With r2SCAN, we obtain for an O vacancy near the interface of amorphous HfO2 on amorphous SiO2 (2.0 Å into the amorphous HfO2 from interface 1) (remark: one site in one model; a metastable level in HSE06; a nearby site is lower; a lower state of another sort isn't counted; the same calculation in HSE06 missed its lab check) a +1/0 trap level above the valence band edge of amorphous HfO₂ of 2.98 eV.
Calculations on H_i point defect near the interface of a-HfO₂ on a-Al₂O₃ (amorphous Al₂O₃ layer, 1.1 Å away from interface 1, bonded to 1 oxygen when the charge is +1, and to 1 aluminum and 1 hafnium when it is -1) with HISS (remark: one site in one model; its depth differs with its charge; the same calculation in HSE06 missed its lab check) yield a +1/-1 trap level above the valence band edge of amorphous HfO₂ of 4.29 eV.